r2SCAN+rVV10 predicts that the reaction O-H* + MoCl5 → O-MoCl4* + HCl at a full inhibitor layer of dichlorodimethylsilane (bound by SiMe2Cl2 + H* → SiC2H6Cl* + HCl; 2.8 per nm²) on amorphous SiO2 with 4.1 OH per nm² (1.45 nm² cell) (remark: one patch of a glass that a learned potential made; the slab has a lower form) has a reacting H-Cl distance at the transition state of 1.69 Å, a reacting Mo-O distance at the transition state of 1.98 Å, a reacting O-H distance at the transition state (shortest of 3) of 0.99 Å, a reacting O-H distance at the transition state (longest of 3) of 1.83 Å and a reacting Mo-Cl distance at the transition state of 2.50 Å.